Relaxed structures from a DFT study of Cr on Zn's site in Zn2SnO4 (P4122)

They can include metastable forms and reference structures, such as a clean host or a free molecule. Learned potentials proposed many of the starting structures, and made any amorphous part.

A periodic cell (CrO64Sn16Zn31, charge +4), relaxed in r2SCAN with forces of up to 0.18 eV/Å left:
112
Lattice="6.133 6.133 -8.6148 6.133 -6.133 -8.6148 -6.133 6.133 -8.6148" pbc="T T T"
Zn 4.654 6.06 -23.714
O 6.075 4.599 -23.609
O 4.553 3.213 -21.621
O 4.602 6.075 -21.618
O 7.697 3.27 -21.461
Zn 6.061 4.654 -21.515
Zn 4.554 7.682 -20.457
O 2.929 4.556 -19.466
O 6.199 4.584 -19.455
Sn 7.559 3.064 -19.375
O 2.922 1.583 -19.337
O 6.187 1.566 -19.317
O 9.065 1.591 -19.307
O 2.93 7.715 -19.303
Zn 4.551 4.598 -18.31
O 7.701 0.049 -17.292
Sn 3.039 1.417 -17.322
O 1.55 2.893 -17.306
O 7.726 2.929 -17.302
O 1.569 6.188 -17.287
O 1.582 9.06 -17.308
O 1.531 0.079 -17.246
O 10.719 0.062 -17.158
Zn 6.131 1.36 -17.228
Sn 9.198 1.421 -17.235
O 4.571 6.184 -17.163
Zn 0.01 7.504 -17.231
Sn 3.065 7.562 -17.237
O 4.529 0.066 -17.12
O 4.484 2.895 -17.08
Zn 1.546 4.585 -16.183
Zn 1.552 10.681 -16.153
O 3.223 7.712 -15.158
Zn 4.819 -0.057 -15.079
O 6.019 1.564 -15.116
O 9.403 1.564 -15.149
Sn -1.503 3.136 -15.073
Sn 4.766 3.143 -15.063
Zn -1.377 6.161 -15.069
Zn 4.793 6.174 -15.082
O -0.045 7.701 -15.124
Sn -1.421 9.194 -15.08
O 3.21 -1.56 -14.978
O 6.092 -1.575 -15.012
O 9.346 -1.58 -14.991
O 2.883 1.585 -15.007
O -0.041 4.523 -14.989
O 3.184 4.506 -14.98
O 6.103 4.609 -15.006
O 0.155 1.575 -14.904
Cr 1.548 1.547 -14.002
Zn 7.686 1.577 -13.97
Zn 1.572 7.691 -14.032
O 1.576 0.159 -13.094
O 4.587 -2.943 -13.01
O 4.517 -0.037 -13.004
O 1.589 2.876 -12.993
O -1.559 3.211 -13.015
O 4.507 3.184 -13.018
O -1.578 6.1 -12.981
O 4.611 6.104 -12.991
Sn 3.136 -1.506 -12.921
Zn 6.155 -1.367 -12.925
Sn 9.194 -1.419 -12.919
O 7.702 -0.041 -12.875
Sn -3.071 4.724 -12.906
Zn -0.061 4.832 -12.919
Sn 3.141 4.77 -12.939
Zn 6.175 4.789 -12.914
O 1.565 6.023 -12.883
O 7.714 -2.903 -12.846
O 7.713 3.222 -12.84
Zn -1.56 7.712 -11.859
Zn 4.581 1.554 -11.812
O 2.891 -1.516 -10.878
O 0.069 4.531 -10.88
O 2.896 4.483 -10.923
O 6.206 -4.565 -10.755
Sn 7.564 -3.05 -10.789
O 6.183 -1.559 -10.837
Zn 7.512 0.015 -10.767
O 0.083 1.53 -10.752
Sn 7.565 3.064 -10.76
O -3.211 4.572 -10.841
O 6.186 4.571 -10.835
Zn 1.366 6.127 -10.77
O 2.892 1.551 -10.688
O 6.188 1.569 -10.712
Sn 1.417 3.041 -10.681
Zn 1.372 -0.033 -10.626
Zn 4.601 -1.534 -9.688
Zn 4.597 4.547 -9.69
Zn -1.575 4.556 -9.696
Zn 6.102 -4.765 -8.758
O 1.582 2.922 -8.663
O 1.569 0.07 -8.627
Zn -0.004 1.37 -8.588
Sn 3.082 1.428 -8.589
O 4.619 -3.245 -8.503
O 4.572 0.046 -8.543
O -1.562 2.923 -8.543
O 4.556 2.928 -8.536
Zn 1.57 -1.543 -7.529
Zn 1.571 4.569 -7.517
O -0.036 1.58 -6.517
O 3.226 1.584 -6.535
Sn -1.41 3.061 -6.477
O 3.191 -1.547 -6.369
Zn 1.576 1.58 -5.383
O 1.578 -0.036 -4.255
Zn -1.539 1.569 -3.237
Zn 1.374 -0.004 -2.185

A periodic cell (CrO64Sn16Zn31, charge +2, atomic moments summing to 1.8 μB), relaxed in r2SCAN with forces of up to 0.17 eV/Å left:
112
Lattice="6.133 6.133 -8.6148 6.133 -6.133 -8.6148 -6.133 6.133 -8.6148" pbc="T T T"
Zn 4.709 6.102 -23.701
O 6.073 4.588 -23.625
O 4.555 3.216 -21.623
O 4.581 6.077 -21.605
O 7.7 3.261 -21.466
Zn 6.096 4.713 -21.53
Zn 4.561 7.69 -20.458
O 2.931 4.564 -19.47
O 6.203 4.583 -19.457
Sn 7.573 3.07 -19.39
O 2.923 1.585 -19.303
O 6.197 1.571 -19.329
O 9.072 1.593 -19.307
O 2.928 7.719 -19.304
Zn 4.565 4.588 -18.31
O 1.541 0.076 -17.262
O 7.704 0.066 -17.288
Sn 3.039 1.441 -17.25
O 1.55 2.923 -17.316
O 7.724 2.937 -17.319
O 1.569 6.2 -17.291
O 1.579 9.065 -17.318
O 10.713 0.073 -17.164
Zn 6.125 1.378 -17.235
Sn 9.202 1.445 -17.232
O 4.57 6.196 -17.179
Zn 0.004 7.512 -17.233
Sn 3.068 7.574 -17.236
O 4.538 0.073 -17.143
O 4.516 2.914 -17.114
Zn 1.554 4.596 -16.171
Zn 1.551 10.695 -16.157
O 9.391 1.571 -15.154
O 3.212 7.72 -15.163
Zn 4.807 -0.035 -15.082
O 3.031 1.624 -15.083
O 6.041 1.568 -15.129
Sn -1.445 3.097 -15.063
Sn 4.713 3.096 -15.072
Zn -1.383 6.157 -15.077
Zn 4.771 6.151 -15.085
O -0.053 7.708 -15.128
Sn -1.43 9.204 -15.078
O 3.213 -1.556 -15
O 9.344 -1.569 -14.998
O 0.079 1.592 -14.976
O 3.198 4.55 -14.996
O -0.048 4.565 -15.002
O 6.081 4.58 -15.023
Cr 1.562 1.563 -13.999
Zn 7.69 1.572 -13.994
Zn 1.566 7.696 -14.019
O 4.561 -2.922 -13.015
O 4.551 -0.041 -12.998
O 1.591 0.08 -13.02
O -1.564 3.219 -13.005
O 4.545 3.206 -13.016
O -1.588 6.102 -12.98
O 4.571 6.085 -12.987
Sn 3.093 -1.447 -12.942
Zn 6.143 -1.368 -12.923
Sn 9.197 -1.425 -12.928
O 7.702 -0.045 -12.879
O 1.624 3.03 -12.918
Sn 3.087 4.715 -12.941
Zn -0.047 4.823 -12.917
Zn 6.14 4.772 -12.922
O 1.564 6.047 -12.879
O 7.713 -2.913 -12.844
O 7.713 3.215 -12.843
Zn 4.583 1.564 -11.834
Zn -1.566 7.712 -11.845
O 2.905 -1.524 -10.884
O 0.07 4.547 -10.863
O 2.909 4.52 -10.895
O -3.207 4.571 -10.852
Sn 7.567 -3.049 -10.783
O 6.184 -1.555 -10.83
Zn 7.511 0.015 -10.773
Sn 1.432 3.042 -10.756
Sn 7.564 3.072 -10.77
O 6.19 4.578 -10.829
Zn 1.384 6.13 -10.769
O 6.202 -4.559 -10.747
Zn 1.382 -0.018 -10.686
O 0.074 1.541 -10.741
O 2.916 1.554 -10.688
O 6.19 1.573 -10.715
Zn 4.582 -1.543 -9.691
Zn -1.563 4.577 -9.697
Zn 4.581 4.568 -9.699
Zn 6.114 -4.753 -8.708
O 1.579 2.932 -8.703
O 1.571 0.069 -8.643
O 4.566 0.059 -8.556
Zn 0.001 1.381 -8.608
Sn 3.074 1.443 -8.607
O 4.607 -3.226 -8.505
O -1.566 2.932 -8.542
O 4.556 2.937 -8.535
Zn 1.565 -1.549 -7.531
Zn 1.57 4.572 -7.537
O -0.053 1.573 -6.519
O 3.212 1.59 -6.546
Sn -1.425 3.069 -6.472
O 3.208 -1.569 -6.38
O -0.041 4.558 -6.405
Zn 1.564 1.571 -5.39
Sn 3.061 -1.423 -4.309
O 1.566 -0.05 -4.263
Zn -1.544 1.568 -3.251
Zn 1.383 0.005 -2.174

A periodic cell (CrO64Sn16Zn31, atomic moments summing to 3.4 μB), relaxed in r2SCAN with forces of up to 0.20 eV/Å left:
112
Lattice="6.133 6.133 -8.6148 6.133 -6.133 -8.6148 -6.133 6.133 -8.6148" pbc="T T T"
Zn 4.729 6.112 -23.691
O 4.548 3.194 -21.623
O 4.566 6.061 -21.587
O 7.712 3.182 -21.451
Zn 6.118 4.707 -21.53
O 2.922 4.554 -19.467
Sn 7.565 3.063 -19.381
O 6.189 4.559 -19.434
O 2.929 1.581 -19.302
O 6.196 1.562 -19.323
O 9.068 1.583 -19.29
O 2.929 7.713 -19.305
Zn 4.57 4.578 -18.311
O 1.572 0.068 -17.273
O 7.706 0.059 -17.281
O 1.577 2.925 -17.3
O 7.724 2.93 -17.31
O 1.568 6.192 -17.284
O 1.577 9.064 -17.312
O 4.573 0.053 -17.183
O 10.707 0.056 -17.17
Sn 3.082 1.438 -17.237
Zn 6.136 1.369 -17.228
Sn 9.207 1.43 -17.222
O 4.571 2.938 -17.16
O 4.565 6.195 -17.182
Sn 3.065 7.57 -17.236
Zn 1.563 4.582 -16.145
O 3.251 1.583 -15.173
O 9.337 1.574 -15.154
O 3.208 7.714 -15.166
Zn 4.764 0.008 -15.08
O -0.09 1.545 -15.108
O 6.091 1.571 -15.135
Sn -1.451 3.071 -15.075
Sn 4.717 3.076 -15.083
Zn -1.383 6.13 -15.079
Zn 4.753 6.14 -15.081
O -0.063 7.691 -15.136
Sn -1.437 9.191 -15.081
O 3.209 -1.582 -14.994
O 6.073 -1.56 -15.019
O 9.334 -1.585 -14.993
O -0.061 4.559 -15.019
O 3.21 4.561 -14.99
O 6.079 4.581 -15.02
O -0.065 10.692 -15.025
Cr 1.493 1.531 -13.976
Zn 7.691 1.558 -13.998
Zn 1.559 7.689 -14.011
O 4.565 -2.937 -13.009
O 4.549 -0.057 -12.974
O -1.582 3.209 -13.003
O 4.554 3.209 -13.007
O -1.569 6.078 -12.979
O 4.576 6.087 -12.978
Sn 3.072 -1.463 -12.921
Zn 6.127 -1.365 -12.921
Sn 9.194 -1.438 -12.923
O 1.539 -0.125 -12.871
O 7.697 -0.059 -12.867
Sn 3.075 4.721 -12.916
Zn 0.003 4.781 -12.918
Zn 6.135 4.766 -12.921
O 1.572 6.095 -12.864
O 7.706 -2.929 -12.834
O 7.709 3.207 -12.838
O 1.574 3.261 -12.832
Zn -1.552 1.551 -11.85
Zn 4.581 1.563 -11.843
Zn -1.554 7.687 -11.838
Sn 7.563 -3.068 -10.759
O 2.927 -1.58 -10.849
O 6.192 -1.565 -10.823
Zn 1.372 -0.013 -10.762
Zn 7.513 0.002 -10.768
Sn 1.431 3.087 -10.763
Sn 7.565 3.067 -10.766
O -3.211 4.56 -10.848
O 0.056 4.579 -10.82
O 2.936 4.568 -10.841
O 6.195 4.572 -10.822
Zn 1.386 6.137 -10.766
O 6.195 -4.569 -10.712
O 0.07 1.569 -10.722
O 2.917 1.581 -10.7
O 6.194 1.565 -10.713
Zn 4.576 -1.56 -9.696
Zn -1.561 4.576 -9.698
Zn 4.58 4.577 -9.692
O 1.566 0.058 -8.672
O 1.579 2.93 -8.697
Zn 6.134 -4.761 -8.62
O 4.563 0.056 -8.566
Zn 0 1.373 -8.619
Sn 3.065 1.433 -8.626
Zn 6.133 1.368 -8.616
O 4.569 -3.211 -8.528
O -1.576 2.928 -8.538
O 4.552 2.925 -8.537
Zn 1.56 -1.554 -7.537
Zn -4.574 4.58 -7.533
Zn 1.555 4.578 -7.535
O 3.203 1.573 -6.553
O -0.057 1.568 -6.522
Sn -1.427 3.068 -6.469
O 3.199 -1.574 -6.373
Zn 1.558 1.56 -5.389
Sn 3.062 -1.428 -4.3
O 1.567 -0.052 -4.252
Zn -1.554 1.561 -3.223
Zn 1.384 0.002 -2.149

A periodic cell (CrO64Sn16Zn31, charge +1, atomic moments summing to 2.7 μB), relaxed in r2SCAN with forces of up to 0.23 eV/Å left:
112
Lattice="6.133 6.133 -8.6148 6.133 -6.133 -8.6148 -6.133 6.133 -8.6148" pbc="T T T"
Zn 4.74 6.112 -23.694
O 4.551 3.201 -21.628
O 4.581 6.064 -21.595
O 7.714 3.204 -21.454
Zn 6.121 4.704 -21.541
Zn 4.56 7.684 -20.462
O 2.933 4.559 -19.468
O 6.204 4.573 -19.451
Sn 7.573 3.063 -19.381
O 2.923 1.586 -19.292
O 6.188 1.576 -19.318
O 9.077 1.593 -19.294
O 2.925 7.719 -19.307
Zn 4.573 4.58 -18.313
O 1.542 0.071 -17.266
O 7.698 0.073 -17.277
O 1.558 2.929 -17.31
O 7.719 2.941 -17.309
O 1.572 6.197 -17.295
O 1.582 9.063 -17.319
O 10.706 0.073 -17.161
Sn 3.042 1.433 -17.229
Zn 6.123 1.388 -17.23
Sn 9.196 1.444 -17.225
O 4.576 6.198 -17.193
Sn 3.072 7.57 -17.239
O 4.547 0.073 -17.147
O 4.522 2.921 -17.121
Zn 1.56 4.595 -16.159
Zn 1.557 10.702 -16.152
O 9.373 1.578 -15.152
O 3.215 7.713 -15.171
Zn 4.787 -0.024 -15.079
O 3.1 1.61 -15.107
O 6.046 1.571 -15.124
Sn -1.431 3.091 -15.062
Sn 4.702 3.09 -15.067
Zn -1.391 6.145 -15.083
Zn 4.769 6.143 -15.093
O -0.06 7.698 -15.14
Sn -1.436 9.194 -15.087
O 9.342 -1.577 -14.996
O 0.003 1.577 -15.027
O -0.054 4.578 -15.016
O 3.206 4.569 -14.991
O 6.077 4.574 -15.022
O -0.063 10.696 -15.025
Cr 1.556 1.569 -13.961
Zn 7.69 1.568 -14.001
Zn 1.562 7.697 -14.022
O 4.57 -2.934 -13.018
O 1.576 -0.074 -13.009
O 4.554 -0.055 -12.991
O -1.57 3.214 -12.999
O 4.535 3.215 -13.005
O -1.58 6.094 -12.98
O 4.582 6.093 -12.986
Sn 3.087 -1.468 -12.942
Zn 6.14 -1.371 -12.924
Sn 9.196 -1.432 -12.924
O 7.703 -0.051 -12.878
O 1.587 3.232 -12.882
Zn -0.014 4.817 -12.919
Sn 3.076 4.751 -12.923
Zn 6.138 4.769 -12.923
O 1.567 6.1 -12.863
O 7.712 -2.923 -12.846
O 7.71 3.211 -12.843
Zn 4.588 1.559 -11.844
Zn -1.566 7.7 -11.838
O 2.914 -1.549 -10.873
O -3.208 4.569 -10.852
O 2.923 4.562 -10.861
Sn 7.569 -3.054 -10.779
O 6.188 -1.56 -10.829
Zn 7.512 0.009 -10.777
O 0.086 1.56 -10.766
Sn 1.429 3.089 -10.766
Sn 7.564 3.077 -10.772
O 0.058 4.581 -10.833
O 6.192 4.579 -10.827
Zn 1.383 6.148 -10.76
O 6.202 -4.561 -10.729
Zn 1.385 -0.013 -10.74
O 2.909 1.577 -10.715
O 6.194 1.572 -10.717
Zn 4.577 -1.551 -9.697
Zn -1.565 4.589 -9.692
Zn 4.58 4.582 -9.694
Zn 6.114 -4.747 -8.664
O 1.568 0.069 -8.67
O 1.579 2.934 -8.71
O 4.561 0.062 -8.572
Zn 0.003 1.387 -8.63
Sn 3.068 1.442 -8.628
Zn 6.136 1.373 -8.619
O -1.564 2.929 -8.55
O 4.586 -3.215 -8.513
O 4.552 2.933 -8.545
Zn 1.561 -1.541 -7.533
Zn 1.568 4.578 -7.54
O 3.204 1.581 -6.559
O -0.048 1.566 -6.531
Sn -1.418 3.061 -6.478
O 3.207 -1.572 -6.379
O -2.912 4.549 -6.393
O -0.044 4.559 -6.409
Zn 1.562 1.562 -5.394
Sn 3.065 -1.427 -4.309
O 1.569 -0.051 -4.26
Zn -1.545 1.566 -3.235
Zn 1.387 0.006 -2.163

A periodic cell (CrO64Sn16Zn31, charge +3, atomic moments summing to 0.9 μB), relaxed in r2SCAN with forces of up to 0.21 eV/Å left:
112
Lattice="6.133 6.133 -8.6148 6.133 -6.133 -8.6148 -6.133 6.133 -8.6148" pbc="T T T"
Zn 4.679 6.085 -23.7
O 6.072 4.597 -23.615
O 4.558 3.209 -21.62
O 4.594 6.069 -21.607
O 7.702 3.269 -21.462
Sn 3.066 4.702 -21.533
Zn 6.081 4.678 -21.523
Zn 4.555 7.684 -20.459
O 2.933 4.558 -19.463
O 6.206 4.58 -19.458
Sn 7.571 3.063 -19.384
O 2.922 1.575 -19.307
O 6.196 1.562 -19.322
O 9.069 1.586 -19.3
O 2.927 7.714 -19.302
Zn 4.56 4.584 -18.306
O 7.704 0.056 -17.286
Sn 3.028 1.424 -17.267
O 1.545 2.909 -17.309
O 7.724 2.929 -17.313
O 1.569 6.193 -17.287
O 1.581 9.058 -17.311
O 1.524 0.076 -17.244
O 10.715 0.069 -17.154
Zn 6.125 1.367 -17.231
Sn 9.2 1.435 -17.226
O 4.571 6.185 -17.173
Zn 0.006 7.507 -17.23
Sn 3.07 7.567 -17.233
O 4.529 0.065 -17.129
O 4.497 2.894 -17.094
Zn 1.549 4.589 -16.172
Zn 1.553 10.684 -16.151
O 3.213 7.71 -15.157
Zn 4.82 -0.055 -15.084
O 6.03 1.558 -15.121
O 9.399 1.567 -15.144
Sn -1.478 3.123 -15.067
Sn 4.727 3.102 -15.062
Zn -1.388 6.166 -15.07
Zn 4.777 6.153 -15.085
O -0.051 7.707 -15.124
Sn -1.428 9.202 -15.078
O 3.217 -1.566 -14.986
O 9.343 -1.573 -14.991
O 2.962 1.614 -15.041
O 3.192 4.53 -14.99
O -0.053 4.556 -14.996
O 6.085 4.582 -15.014
O 0.126 1.627 -14.909
Cr 1.559 1.559 -13.996
Zn 7.685 1.571 -13.979
Zn 1.567 7.69 -14.02
O 1.628 0.126 -13.086
O 4.576 -2.941 -13.01
O 4.55 -0.048 -13
O 1.616 2.959 -12.953
O -1.567 3.216 -13.01
O 4.528 3.196 -13.014
O -1.591 6.099 -12.977
O 4.58 6.085 -12.988
Sn 3.125 -1.481 -12.928
Zn 6.159 -1.38 -12.925
O 7.707 -0.048 -12.875
Sn 3.1 4.727 -12.94
Zn -0.06 4.83 -12.918
Zn 6.148 4.775 -12.917
O 1.559 6.031 -12.879
O 7.717 -2.914 -12.841
O 7.709 3.214 -12.838
Zn 4.582 1.558 -11.827
Zn -1.567 7.708 -11.844
O 2.902 -1.519 -10.879
O 0.068 4.529 -10.875
O 2.896 4.494 -10.908
O 6.203 -4.565 -10.751
Sn 7.57 -3.055 -10.782
O 6.184 -1.562 -10.831
Zn 7.51 0.011 -10.768
O 0.079 1.519 -10.754
Sn 7.563 3.068 -10.763
O -3.21 4.571 -10.843
O 6.185 4.573 -10.828
Zn 1.377 6.117 -10.765
O 2.908 1.543 -10.688
O 6.188 1.568 -10.711
Sn 1.423 3.025 -10.729
Zn 1.381 -0.033 -10.644
Zn 4.594 -1.539 -9.685
Zn -1.568 4.562 -9.696
Zn 4.583 4.558 -9.696
Zn 6.103 -4.756 -8.739
O 1.575 2.923 -8.69
O 1.571 0.065 -8.63
Zn -0.002 1.372 -8.6
Sn 3.075 1.44 -8.6
O 4.615 -3.235 -8.499
O 4.566 0.054 -8.548
O -1.56 2.924 -8.541
O 4.555 2.934 -8.533
Zn 1.561 -1.553 -7.526
Zn 1.572 4.562 -7.53
O -0.046 1.567 -6.518
O 3.217 1.589 -6.541
Sn -1.419 3.053 -6.474
O 3.195 -1.557 -6.373
O -0.039 4.548 -6.401
Zn 1.568 1.57 -5.386
Sn 3.053 -1.421 -4.296
O 1.565 -0.047 -4.257
Zn -1.545 1.556 -3.242
Zn 1.378 -0.005 -2.174

A periodic cell (CrO64Sn16Zn31, charge +4), relaxed in HSE06 with forces of up to 0.16 eV/Å left:
112
Lattice="6.133 6.133 -8.6148 6.133 -6.133 -8.6148 -6.133 6.133 -8.6148" pbc="T T T"
O 5.971 4.64 -23.658
Zn 4.6 6.121 -23.513
O 4.527 3.19 -21.615
Sn 3.041 4.653 -21.487
Zn 6.113 4.744 -21.505
O 4.535 6.05 -21.532
O 7.698 3.208 -21.446
Sn 7.53 3.088 -19.393
O 2.929 4.522 -19.428
O 6.194 4.581 -19.443
O 2.818 1.522 -19.251
O 6.188 1.568 -19.302
O 9.052 1.592 -19.263
O 2.927 7.725 -19.285
Zn 4.605 4.646 -18.298
O 7.782 0.077 -17.27
O 10.963 0.209 -17.303
O 1.486 2.839 -17.275
O 7.699 2.98 -17.321
O 1.573 6.206 -17.292
O 1.585 9.074 -17.323
O 4.481 0.077 -17.193
O 1.3 0.209 -17.162
Zn 6.132 1.331 -17.231
Sn 3.142 1.554 -17.23
Sn 9.121 1.553 -17.233
O 4.569 6.228 -17.165
Sn 3.074 7.574 -17.223
O 4.565 2.98 -17.142
Zn 1.577 4.639 -16.119
Zn 1.513 10.424 -15.935
O -0.018 1.579 -15.496
O 9.447 1.522 -15.212
O 3.211 1.592 -15.2
O 6.076 1.568 -15.16
O 3.194 7.731 -15.162
Zn 4.742 -0.003 -15.07
Sn -1.437 3.131 -15.133
Sn 4.733 3.088 -15.069
Zn -1.367 6.172 -15.079
Zn 4.758 6.152 -15.085
O -0.067 7.759 -15.132
Sn -1.477 9.204 -15.072
O 3.179 -1.589 -14.969
O 6.043 -1.559 -15.022
O 9.316 -1.568 -14.954
O 3.219 4.542 -14.99
O -0.059 4.561 -15.04
O 6.069 4.581 -15.019
Zn 7.65 1.524 -13.963
Zn 1.55 7.675 -13.996
Zn 1.751 1.555 -13.892
O -1.553 3.153 -13.092
O 4.545 -2.932 -13.001
O 4.543 -0.07 -12.983
O 4.566 3.207 -13.016
Zn 6.151 4.744 -12.957
O -1.57 6.04 -12.997
O 4.579 6.059 -12.951
Sn 3.059 -1.442 -12.905
Zn 6.118 -1.383 -12.928
O 1.553 -0.074 -12.896
O 7.701 -0.093 -12.85
Zn 0.012 4.749 -12.92
Sn 3.072 4.692 -12.943
O 1.587 6.063 -12.865
O 7.684 -2.979 -12.755
O 1.587 3.201 -12.846
O 7.737 3.19 -12.847
Zn 4.383 7.688 -11.952
Zn 4.582 1.542 -11.851
Zn -1.52 7.657 -11.885
Zn -1.552 1.564 -11.811
O 2.911 -1.591 -10.857
O 2.952 4.545 -10.878
O -3.185 4.566 -10.894
O 6.19 -1.572 -10.808
Zn 1.373 0.019 -10.762
Zn 7.498 0.039 -10.768
Sn 1.438 3.067 -10.766
Sn 7.608 3.071 -10.776
O 0.087 4.574 -10.825
O 6.292 4.64 -10.805
Zn 1.389 6.131 -10.777
Sn 7.567 -3.003 -10.714
O 0.074 1.587 -10.722
O 2.937 1.599 -10.686
O 6.198 1.626 -10.715
O 6.149 -4.555 -10.355
Zn 4.618 4.292 -9.912
Zn 4.554 -1.494 -9.728
Zn -1.538 4.555 -9.702
O 1.562 0.096 -8.682
O 1.595 2.945 -8.712
Cr 6.132 -4.933 -8.616
O 4.644 -3.293 -8.573
O 4.558 0.073 -8.555
Zn -0.001 1.417 -8.616
Sn 3.058 1.441 -8.624
Zn 6.132 1.379 -8.616
O -1.596 2.946 -8.521
O 4.546 2.941 -8.524
Zn 1.525 -1.487 -7.55
Zn 1.536 4.556 -7.53
O 3.205 1.592 -6.562
O -0.076 1.587 -6.511
Sn -1.441 3.067 -6.466
O 3.201 -1.611 -6.42
Zn 1.55 1.564 -5.422
Sn 3.09 -1.48 -4.36
O 1.596 -0.084 -4.316
Zn 1.53 -0.011 -2.335

A periodic cell (CrO64Sn16Zn31, charge +3, net moment 1 μB), relaxed in HSE06 with forces of up to 0.12 eV/Å left:
112
Lattice="6.133 6.133 -8.6148 6.133 -6.133 -8.6148 -6.133 6.133 -8.6148" pbc="T T T"
O 6.012 4.597 -23.646
Zn 4.688 6.122 -23.645
O 4.529 3.198 -21.63
O 4.556 6.062 -21.588
Zn 6.127 4.731 -21.534
O 7.709 3.198 -21.445
Zn 4.552 7.68 -20.451
O 2.94 4.537 -19.462
Sn 7.571 3.058 -19.389
O 6.214 4.556 -19.439
O 2.873 1.556 -19.273
O 6.194 1.567 -19.31
O 9.056 1.568 -19.283
O 2.921 7.731 -19.281
Zn 4.608 4.559 -18.34
O 7.74 0.044 -17.279
O 1.465 2.845 -17.302
O 7.749 2.93 -17.322
O 1.614 6.203 -17.279
O 1.567 9.098 -17.327
O 4.518 0.059 -17.186
O 1.411 0.174 -17.22
O 10.851 0.169 -17.249
Sn 3.073 1.444 -17.222
Zn 6.131 1.351 -17.233
Sn 9.184 1.435 -17.243
O 4.613 6.25 -17.209
Sn 3.043 7.634 -17.226
O 4.503 2.951 -17.147
Zn 7.663 4.588 -16.163
Zn 1.544 4.6 -16.125
Zn 1.513 10.69 -16.11
O -0.015 1.608 -15.347
O 9.387 1.546 -15.192
O 3.2 1.59 -15.183
O 6.063 1.574 -15.158
O 3.21 7.705 -15.175
Zn 4.742 0.003 -15.065
Sn -1.467 3.09 -15.077
Sn 4.699 3.072 -15.082
Zn -1.379 6.148 -15.069
O -0.071 7.717 -15.145
Sn -1.452 9.195 -15.079
O 3.175 -1.584 -14.983
O 9.327 -1.579 -14.992
O -0.084 4.548 -15.031
O 3.212 4.569 -14.998
O 6.042 4.579 -15.038
Zn 4.733 6.148 -15.023
Zn 1.605 1.545 -13.995
Zn 7.674 1.543 -14.001
Zn 1.545 7.679 -13.997
O 4.546 -2.939 -13.008
O 4.548 -0.077 -12.975
O -1.581 3.174 -13.036
O 4.547 3.205 -13.026
O -1.579 6.05 -12.979
Sn 9.19 -1.451 -12.921
Sn 3.052 -1.441 -12.92
Zn 6.124 -1.378 -12.925
O 1.552 -0.066 -12.881
O 7.708 -0.079 -12.872
Zn -0.004 4.746 -12.921
Sn 3.07 4.686 -12.921
Zn 6.134 4.737 -12.939
O 1.574 6.046 -12.875
O 4.567 6.068 -12.949
O 7.702 -2.954 -12.816
O 1.578 3.186 -12.844
O 7.722 3.2 -12.842
Zn 4.573 1.55 -11.852
Zn -1.55 7.676 -11.855
Zn 4.521 7.694 -11.85
O 2.931 -1.597 -10.859
O 2.936 4.534 -10.855
O -3.212 4.564 -10.871
Sn 7.592 -3.041 -10.775
O 6.221 -1.575 -10.815
Zn 1.391 -0.011 -10.767
Zn 7.518 0.023 -10.782
Sn 1.444 3.06 -10.786
Sn 7.567 3.075 -10.781
O 0.077 4.545 -10.825
O 6.231 4.601 -10.826
Zn 1.372 6.125 -10.782
O 0.046 1.559 -10.672
O 2.914 1.582 -10.676
O 6.199 1.585 -10.711
O 6.143 -4.522 -10.505
Zn 4.585 -1.542 -9.726
Zn 4.605 4.538 -9.734
Zn -1.552 4.571 -9.712
O 1.551 0.08 -8.668
O 1.53 2.883 -8.701
Cr 6.125 -4.716 -8.617
O 4.569 0.053 -8.568
Sn 3.075 1.413 -8.623
Zn 6.129 1.386 -8.621
Zn 0.026 1.463 -8.607
O 4.658 -3.295 -8.548
O -1.587 2.934 -8.522
O 4.518 2.94 -8.528
Zn 1.529 4.562 -7.522
O 3.202 1.581 -6.567
O -0.084 1.575 -6.55
Sn -1.46 3.078 -6.454
O 3.192 -1.601 -6.391
O -0.09 4.561 -6.407
Zn 1.558 1.548 -5.411
Sn 3.064 -1.447 -4.324
O 1.565 -0.065 -4.264
Zn 1.431 -0.004 -2.207
